[BLYP] orthorhombic La2AuCu (No. 26) (remark: doubtful: it includes the strain energy of another functional's geometry): formation energy from the elements = -0.55 eV per atom
[vdW-DF3-opt1] MoCu (Pmma): formation energy from the elements = 0.22 eV per atom
[r2SCAN+rVV10] tetragonal Ti6CoPd (No. 139): formation energy from the elements = -0.20 eV per atom
[LDA] monoclinic Ga2Al2NP3 (No. 8) (remark: doubtful: it includes the strain energy of another functional's geometry): formation energy from the elements = -0.60 eV per atom
[MACE-MPA-0 (machine-learned potential)] monoclinic Sr2BaNbO6 (No. 12): formation energy from the elements = -2.72 eV per atom
[PBEsol] rhombohedral Cd4Be3S6Se (No. 160): formation energy from the elements = -0.65 eV per atom
[HSE06] rhombohedral ZrTi3Se8 (No. 166) (remark: doubtful: it includes the strain energy of another functional's geometry): formation energy from the elements = -1.33 eV per atom
[PET-OMat-S (machine-learned potential)] orthorhombic Zr2Te (No. 63): formation energy from the elements = -0.49 eV per atom
[r2SCAN+D3(BJ)] triclinic C15H10O2 (No. 2): formation energy from the elements = -0.19 eV per atom
[LDA] tetragonal MgZnSn2Sb4 (No. 82): formation energy from the elements = -0.06 eV per atom
[TM] Sb6S2Se2Te5 (C2/m) (remark: doubtful: it includes the strain energy of another functional's geometry): formation energy from the elements = -0.19 eV per atom
[HSE06] Ca2Zn7Al (P-4m2): formation energy from the elements = -0.21 eV per atom